Simulation summary

Sr2C12HF in P-6m2
functional: r²SCAN
magnetic moment: 0.0 μ_B/atom

Ti3W in Fm-3m, (110) surface
functional: r²SCAN
specific surface energy: 2.1 J/m²

CdInPS in R3m
functional: r²SCAN
theoretical density: 4.71 g/cm3
E_compound − E_competing phases: 12 meV atom⁻¹
E_coh per atom: 3.03 eV atom⁻¹

Rb2CuPd2S4 in Fmmm
functional: r2SCAN+rVV10
maximum magnetic moment on an individual atom: 0.34 μB
magnetization: 0.00 T
energetic preference for ferromagnetism over the lowest-lying alternative ordering: -29 meV per magnetic atom

Re3Ir in P63/mmc
functional: r²SCAN
magnetic moment: 0.0 μ_B/atom

YHf3O3N3 in R-3, (11-20)-oriented surface
functional: r²SCAN
specific surface energy: 1.5 J/m²

Zn2TiGeN4 in Pc
functional: r²SCAN
mean atomic volume: 12 Å3/atom

NiMnO2 in R-3m, temperature: 300, grain: 20
functional: Boltzmann equation in the hybrid HSE06
mean relative phonon linewidth at room temperature (BTE, HSE06): 2.78 %
wave-like tunneling fraction of κ_L at room temperature from the Boltzmann transport equation with HSE06: 1.89 %

ScW2N4 in Pnnm
functional: r2SCAN with the coupling to phonons
electronic heat capacity coefficient γ_el (r2SCAN functional): 9.31 mJ/(mol K²)

Ti2ReSi6 in C222, spin-orbit: if heavy
functional: the bands' velocities (r2SCAN, with PBEsol's spin-orbit correction)
unscreened plasma frequency ω_p from the r²SCAN functional: 3.16 eV

SrAs in P-62m
functional: r²SCAN
high-frequency dielectric constant ε_∞ (r2SCAN): 7.34

NiBe6 in R-3, spin-orbit: if heavy
functional: isotropic Eliashberg theory in r2SCAN
superconducting transition temperature from isotropic Eliashberg theory: 2.8 K

C7H12 in P-1, (231)-oriented surface
functional: r2SCAN+rVV10
specific surface energy: 0.1 J/m²

ZnBeS2 in P-4m2, temperature: 300
functional: r²SCAN
LTC in the direction of easiest heat flow at room temperature from the phonon Boltzmann equation at the r2SCAN level: 31.12 W m-1 K-1
isotopically pure average lattice thermal conductivity at room temperature (r2SCAN, BTE): 30.31 W m-1 K-1
four-phonon contribution to the total scattering rate of heat-carrying phonons at room temperature (BTE, r2SCAN): 7.0 %
phonon MFP at 50% of cumulative κ_L at room temperature from the Boltzmann transport equation with r2SCAN: 138.2 nm
r2SCAN phonon thermal conductivity in the a direction at room temperature from Boltzmann transport theory: 31.12 W m-1 K-1
lattice contribution to the thermal conductivity along b at room temperature (Boltzmann transport, r2SCAN meta-GGA): 31.12 W m-1 K-1

ordered Ge0.875Si0.125O2 in Immm, temperature: 300
functional: r²SCAN
c-axis phonon thermal conductivity κ_ph at room temperature (Boltzmann transport equation, r²SCAN meta-GGA): 36.02 W m-1 K-1

Ca3PbTe4 in Pmmm
functional: r2SCAN+rVV10
theoretical density: 5.32 g/cm3
E_compound − E_competing phases: 12 meV atom⁻¹
E_coh per atom: 4.03 eV atom⁻¹

wurtzite AlN in P63mc, temperature: 300, grain: 20
functional: r²SCAN
LTC in the direction of easiest heat flow at room temperature from the phonon Boltzmann equation at the r2SCAN level: 349.46 W m-1 K-1
isotopically pure average lattice thermal conductivity at room temperature (r2SCAN, BTE): 337.22 W m-1 K-1
four-phonon contribution to the total scattering rate of heat-carrying phonons at room temperature (BTE, r2SCAN): 2.1 %
phonon MFP at 50% of cumulative κ_L at room temperature from the Boltzmann transport equation with r2SCAN: 272.4 nm
r2SCAN phonon thermal conductivity in the a direction at room temperature from Boltzmann transport theory: 349.46 W m-1 K-1
lattice contribution to the thermal conductivity along b at room temperature (Boltzmann transport, r2SCAN meta-GGA): 349.46 W m-1 K-1
measured: thermal conductivity 170 W/(m K) (packaging material)

GaSiPN4 in I212121
functional: HSE
theoretical E_g: 4.9 eV

Hf3SnO8 in P2, (021)-oriented surface
functional: r²SCAN
specific surface energy: 1.6 J/m²

LiBe2GaTe4 in I-42m, temperature: 300
functional: Boltzmann equation in r2SCAN
Tr(κ_L)/3 (r2SCAN, T = 300 K): 13.7 W m-1 K-1
worst-direction phonon thermal conductivity k_ph at room temperature (Boltzmann transport, r2SCAN): 13.42 W m-1 K-1
κ_L anisotropy (max/min) at room temperature from the r²SCAN phonon BTE: 1.07
mean relative phonon linewidth at room temperature (BTE, r2SCAN): 0.80 %
relative coherence contribution to the lattice thermal conductivity at room temperature (BTE, r2SCAN): 0.49 %

ordered Hg0.2Zn0.8Te in P21, (301)-oriented surface
functional: r2SCAN+rVV10
specific surface energy: 0.3 J/m²

YScO2S in P3m1, temperature: 300, grain: 20
functional: Boltzmann equation in PET-MAD, on a structure that the potential relaxed and DFT didn't
coherence fraction κ_C/κ_L at room temperature (MLIP, BTE): 1.88 %
relative contribution of four-phonon processes to the scattering of heat-carrying modes at room temperature, from the Boltzmann transport equation with a machine-learned potential: 5.0 %
phonon mean free path at 50% cumulative lattice thermal conductivity at room temperature (BTE, machine-learning potential): 22.2 nm
a-axis lattice thermal conductivity at room temperature (BTE, machine-learned potential): 9.87 W m-1 K-1
lattice thermal conductivity along the b axis at room temperature from the Boltzmann transport equation with a machine-learning potential: 9.87 W m-1 K-1
lattice thermal conductivity along the c axis at room temperature (BTE, MLIP): 6.79 W m-1 K-1

beta-tungsten carbide
functional: GGA-PBEsol
magnetic moment: 0.0 μ_B/atom

SrCa2Co3N3 in Pmmm
functional: Boltzmann equation in r2SCAN
relative coherence contribution to the lattice thermal conductivity at room temperature (BTE, r2SCAN): 1.31 %
r2SCAN average phonon linewidth-to-frequency ratio at room temperature: 1.0 %

BaLaThCu2AuBi4 in Cc
functional: r²SCAN
modulus of rigidity (G): 37 GPa
E-modulus: 93 GPa

MgSnAsP in I212121
functional: r2SCANh
theoretical minimum direct band gap: 1.86 eV
theoretical density: 3.96 g/cm3

ScZrN2 in P4/nmm
functional: r²SCAN
enthalpy of formation: -2.1 eV atom⁻¹

Rb5Cu5O8(O2)2 in C2/m
functional: r2SCAN+U
B_0: 19 GPa

YAsSe in Pnma
functional: r²SCAN
enthalpy of formation: -1.7 eV atom⁻¹

InTaO3 in P4mm, no spin
functional: r2SCANh
theoretical E_g: 2.0 eV

ordered BeTe0.25Se0.75 in P-43m, temperature: 300
functional: Boltzmann equation in r2SCAN+rVV10
r2SCAN BTE lattice thermal conductivity at room temperature, averaged over x, y and z: 49.59 W m-1 K-1
lattice thermal conductivity along the least conductive direction at room temperature (dispersion-corrected r2SCAN): 49.6 W m-1 K-1
κ_L anisotropy (max/min) at room temperature from the r²SCAN phonon BTE: 1.00
mean relative phonon linewidth at room temperature (BTE, r2SCAN): 0.26 %
relative coherence contribution to the lattice thermal conductivity at room temperature (BTE, r2SCAN): 0.40 %

BiCdI2 in P-3m1, temperature: 600, bands: hse06, carriers: electrons, doping: 19
functional: strained cells' levels (r2SCAN, without spin-orbit coupling)
conduction-band deformation potential: 1.3 eV